Calculations on Fm-3m Ca(111) on P63mc ZnO(10-10), fit 4 with r2SCAN+rVV10 yield a smallest cross-interface atomic separation of 2.31 Å and an interface dipole of -1.06 eV. With r2SCAN+rVV10, we obtain for Pnma Ni2Si(001) on C2/c SnNb2O6(100) a smallest cross-interface atomic separation of 2.23 Å and an interface dipole of 0.724 eV.